First-principles data

Ru2TiGe (Fm-3m), electrons by r2SCAN with spin–orbit coupling (remark: The undoped crystal's own electrons and holes change the coefficient by 10 μV/K or more up to 10¹⁹ per cm³ at 300 K, up to 10²⁰ at 600 K and up to 10²¹ at 900 K, and the second set's often at heavier doping and lower temperature too. Those values, of which some even have their sign reversed, hang on the gap, and on giving electrons and holes the same relaxation time. HSE06 gives these bands a gap of 0.69 eV) => highest power factor normalised by the relaxation time at 300 K 18 ×10¹⁰ W/(m K² s), highest power factor normalised by the relaxation time at 600 K 59 ×10¹⁰ W/(m K² s), highest power factor normalised by the relaxation time at 900 K 89 ×10¹⁰ W/(m K² s)
F4Sr (C2/m, #12), valence-band holes by r2SCAN with spin–orbit coupling => highest power factor normalised by the relaxation time at 300 K 55 ×10¹⁰ W/(m K² s), highest power factor normalised by the relaxation time at 600 K 57 ×10¹⁰ W/(m K² s), highest power factor normalised by the relaxation time at 900 K 51 ×10¹⁰ W/(m K² s)
AlCuHg2Se4 (I-4, #82), valence-band holes by HSE06 with spin–orbit coupling => highest power factor normalised by the relaxation time at 300 K 11 ×10¹⁰ W/(m K² s), highest power factor normalised by the relaxation time at 600 K 37 ×10¹⁰ W/(m K² s), highest power factor normalised by the relaxation time at 900 K 63 ×10¹⁰ W/(m K² s)
NaHoSe2 (R-3m), electrons by r2SCAN with spin–orbit coupling => highest power factor normalised by the relaxation time at 300 K 13 ×10¹⁰ W/(m K² s), highest power factor normalised by the relaxation time at 600 K 34 ×10¹⁰ W/(m K² s), highest power factor normalised by the relaxation time at 900 K 63 ×10¹⁰ W/(m K² s)
MgTe4Zn3 (I-42m, #121), n-type conduction by r2SCAN with spin–orbit coupling => highest power factor normalised by the relaxation time at 300 K 4.2 ×10¹⁰ W/(m K² s), highest power factor normalised by the relaxation time at 600 K 17 ×10¹⁰ W/(m K² s), highest power factor normalised by the relaxation time at 900 K 38 ×10¹⁰ W/(m K² s)
BCuHg2S4 (I-4, #82), valence-band holes by HSE06 with spin–orbit coupling => highest power factor normalised by the relaxation time at 300 K 26 ×10¹⁰ W/(m K² s), highest power factor normalised by the relaxation time at 600 K 62 ×10¹⁰ W/(m K² s), highest power factor normalised by the relaxation time at 900 K 81 ×10¹⁰ W/(m K² s)
HgMgTe2 (Pmn21, #31), valence-band holes by HSE06 with spin–orbit coupling => highest power factor normalised by the relaxation time at 300 K 7.1 ×10¹⁰ W/(m K² s), highest power factor normalised by the relaxation time at 600 K 17 ×10¹⁰ W/(m K² s), highest power factor normalised by the relaxation time at 900 K 27 ×10¹⁰ W/(m K² s)
Be2S3Zn (Fdd2, #43), n-type conduction by HSE06 with spin–orbit coupling => highest power factor normalised by the relaxation time at 300 K 7.5 ×10¹⁰ W/(m K² s), highest power factor normalised by the relaxation time at 600 K 25 ×10¹⁰ W/(m K² s), highest power factor normalised by the relaxation time at 900 K 45 ×10¹⁰ W/(m K² s)
LiOH·H2O (C2/m, #12), valence-band holes by r2SCAN with spin–orbit coupling => highest power factor normalised by the relaxation time at 300 K 23 ×10¹⁰ W/(m K² s), highest power factor normalised by the relaxation time at 600 K 35 ×10¹⁰ W/(m K² s), highest power factor normalised by the relaxation time at 900 K 37 ×10¹⁰ W/(m K² s)
BH4Na (P42/nmc, #137), n-type conduction by HSE06 with spin–orbit coupling => peak thermoelectric power factor per relaxation time at 300 K for a thermopower magnitude of 100 μV/K or more 13 ×10¹⁰ W/(m K² s)
half-Heusler NbRuSb (F-43m), electrons by HSE06 with spin–orbit coupling => peak thermoelectric power factor per relaxation time at 300 K for a thermopower magnitude of 100 μV/K or more 7.1 ×10¹⁰ W/(m K² s), peak thermoelectric power factor per relaxation time at 600 K for a thermopower magnitude of 100 μV/K or more 20 ×10¹⁰ W/(m K² s)
STi (P-6m2, #187), valence-band holes by r2SCAN with spin–orbit coupling (remark: The undoped crystal's own electrons and holes change the coefficient by 10 μV/K or more up to 10²⁰ per cm³ at 300 K, up to 10²¹ at 600 K and up to 10²¹ at 900 K, and the second set's often at heavier doping and lower temperature too. Those values hang on the overlap, and on giving electrons and holes the same relaxation time. r2SCAN can close a real gap. HSE06 gives these bands no gap) => highest power factor normalised by the relaxation time at 300 K 5.2 ×10¹⁰ W/(m K² s), highest power factor normalised by the relaxation time at 600 K 15 ×10¹⁰ W/(m K² s), highest power factor normalised by the relaxation time at 900 K 25 ×10¹⁰ W/(m K² s)
BiSbTe (Pnma, #62), n-type conduction by HSE06 with spin–orbit coupling => peak thermoelectric power factor per relaxation time at 600 K for a thermopower magnitude of 100 μV/K or more 33 ×10¹⁰ W/(m K² s)
CdTe2Zn (R3m, #160), n-type conduction by r2SCAN with spin–orbit coupling => highest power factor normalised by the relaxation time at 300 K 1.3 ×10¹⁰ W/(m K² s), highest power factor normalised by the relaxation time at 600 K 3.4 ×10¹⁰ W/(m K² s), highest power factor normalised by the relaxation time at 900 K 8.3 ×10¹⁰ W/(m K² s)
CuGa3P2Se2 (P-4m2), holes by r2SCAN with spin–orbit coupling (remark: The undoped crystal's own electrons and holes change the coefficient by 10 μV/K or more up to 10¹⁹ per cm³ at 900 K, and the second set's often at heavier doping and lower temperature too. Those values hang on the gap, and on giving electrons and holes the same relaxation time. r2SCAN usually makes a gap too narrow. HSE06 gives these bands a gap of 1.53 eV) => peak thermoelectric power factor per relaxation time at 300 K for a thermopower magnitude of 100 μV/K or more 15 ×10¹⁰ W/(m K² s)
Ag2SiTe4Zn (I-4, #82), n-type conduction by r2SCAN with spin–orbit coupling (remark: The undoped crystal's own electrons and holes change the coefficient by 10 μV/K or more up to 10¹⁸ per cm³ at 900 K, and the second set's often at heavier doping and lower temperature too. Those values hang on the gap, and on giving electrons and holes the same relaxation time. r2SCAN usually makes a gap too narrow. HSE06 gives these bands a gap of 1.38 eV) => highest power factor normalised by the relaxation time at 300 K 5.3 ×10¹⁰ W/(m K² s), highest power factor normalised by the relaxation time at 600 K 16 ×10¹⁰ W/(m K² s), highest power factor normalised by the relaxation time at 900 K 28 ×10¹⁰ W/(m K² s)
monoclinic Bi4O12Ti3, n-type conduction by r2SCAN with spin–orbit coupling => highest power factor normalised by the relaxation time at 300 K 3.5 ×10¹⁰ W/(m K² s), highest power factor normalised by the relaxation time at 600 K 10 ×10¹⁰ W/(m K² s), highest power factor normalised by the relaxation time at 900 K 16 ×10¹⁰ W/(m K² s)
Ge2O3 (R-3), holes by r2SCAN with spin–orbit coupling => peak thermoelectric power factor per relaxation time at 600 K for a thermopower magnitude of 100 μV/K or more 9.6 ×10¹⁰ W/(m K² s)
BaP3 (C2/m), electrons by HSE06 with spin–orbit coupling => highest power factor normalised by the relaxation time at 300 K 4.9 ×10¹⁰ W/(m K² s), highest power factor normalised by the relaxation time at 600 K 12 ×10¹⁰ W/(m K² s), highest power factor normalised by the relaxation time at 900 K 21 ×10¹⁰ W/(m K² s)
O2Te (P-1, #2), valence-band holes by HSE06 with spin–orbit coupling => highest power factor normalised by the relaxation time at 300 K 13 ×10¹⁰ W/(m K² s), highest power factor normalised by the relaxation time at 600 K 20 ×10¹⁰ W/(m K² s), highest power factor normalised by the relaxation time at 900 K 20 ×10¹⁰ W/(m K² s)
Li4NbO12Ta3 (R3, #146), valence-band holes by HSE06 with spin–orbit coupling => highest power factor normalised by the relaxation time at 300 K 17 ×10¹⁰ W/(m K² s), highest power factor normalised by the relaxation time at 600 K 29 ×10¹⁰ W/(m K² s), highest power factor normalised by the relaxation time at 900 K 32 ×10¹⁰ W/(m K² s)
Ca4O5Zn (I4, #79), valence-band holes by r2SCAN with spin–orbit coupling => highest power factor normalised by the relaxation time at 300 K 35 ×10¹⁰ W/(m K² s), highest power factor normalised by the relaxation time at 600 K 40 ×10¹⁰ W/(m K² s), highest power factor normalised by the relaxation time at 900 K 42 ×10¹⁰ W/(m K² s)
BaSiO3 (P212121), holes by HSE06 with spin–orbit coupling (remark: The holes are so heavy that they may hop rather than move in bands, which the calculation assumes) => highest power factor normalised by the relaxation time at 300 K 12 ×10¹⁰ W/(m K² s), highest power factor normalised by the relaxation time at 600 K 17 ×10¹⁰ W/(m K² s), highest power factor normalised by the relaxation time at 900 K 17 ×10¹⁰ W/(m K² s)
C8H8CaO8 (P-1), holes by r2SCAN with spin–orbit coupling (remark: The holes are so heavy that they may hop rather than move in bands, which the calculation assumes) => highest power factor normalised by the relaxation time at 300 K 0.45 ×10¹⁰ W/(m K² s), highest power factor normalised by the relaxation time at 600 K 0.29 ×10¹⁰ W/(m K² s), highest power factor normalised by the relaxation time at 900 K 0.25 ×10¹⁰ W/(m K² s)
As4ClKO6 (P6/mmm, #191), n-type conduction by r2SCAN with spin–orbit coupling => highest power factor normalised by the relaxation time at 300 K 14 ×10¹⁰ W/(m K² s), highest power factor normalised by the relaxation time at 600 K 38 ×10¹⁰ W/(m K² s), highest power factor normalised by the relaxation time at 900 K 55 ×10¹⁰ W/(m K² s)
Ta4Ir5Sb5 (I-4), electrons by HSE06 with spin–orbit coupling => highest power factor normalised by the relaxation time at 300 K 8.4 ×10¹⁰ W/(m K² s), highest power factor normalised by the relaxation time at 600 K 19 ×10¹⁰ W/(m K² s), highest power factor normalised by the relaxation time at 900 K 26 ×10¹⁰ W/(m K² s)
Cu2HgSSiTe3 (Cm, #8), n-type conduction by HSE06 with spin–orbit coupling => highest power factor normalised by the relaxation time at 300 K 2.8 ×10¹⁰ W/(m K² s), highest power factor normalised by the relaxation time at 600 K 11 ×10¹⁰ W/(m K² s), highest power factor normalised by the relaxation time at 900 K 23 ×10¹⁰ W/(m K² s)
AlLi5S4 (P21/m, #11), valence-band holes by HSE06 with spin–orbit coupling => highest power factor normalised by the relaxation time at 300 K 7.3 ×10¹⁰ W/(m K² s), highest power factor normalised by the relaxation time at 600 K 17 ×10¹⁰ W/(m K² s), highest power factor normalised by the relaxation time at 900 K 28 ×10¹⁰ W/(m K² s)
Sr2Mg3H10 (C2/m), holes by r2SCAN with spin–orbit coupling => highest power factor normalised by the relaxation time at 300 K 11 ×10¹⁰ W/(m K² s), highest power factor normalised by the relaxation time at 600 K 23 ×10¹⁰ W/(m K² s), highest power factor normalised by the relaxation time at 900 K 32 ×10¹⁰ W/(m K² s)
Cd3Te4Zn (I-42m, #121), valence-band holes by HSE06 with spin–orbit coupling => highest power factor normalised by the relaxation time at 300 K 5.7 ×10¹⁰ W/(m K² s), highest power factor normalised by the relaxation time at 600 K 16 ×10¹⁰ W/(m K² s), highest power factor normalised by the relaxation time at 900 K 31 ×10¹⁰ W/(m K² s)
Au3RbSe2 (P-3m1, #164), n-type conduction by r2SCAN with spin–orbit coupling => highest power factor normalised by the relaxation time at 300 K 8.5 ×10¹⁰ W/(m K² s), highest power factor normalised by the relaxation time at 600 K 30 ×10¹⁰ W/(m K² s), highest power factor normalised by the relaxation time at 900 K 52 ×10¹⁰ W/(m K² s)
BaS3 (P21212, #18), n-type conduction by HSE06 with spin–orbit coupling => peak thermoelectric power factor per relaxation time at 900 K for a thermopower magnitude of 100 μV/K or more 25 ×10¹⁰ W/(m K² s)